Computed values

Within MGGAC, Sc2FeC2 (C2/m) is found to have a calculated E_g of 0.00 eV.
Ti5Co2 (#15) (-1% uniaxial strain along [010]) was studied in PBEsol, where its calculated E_g equals 0.00 eV.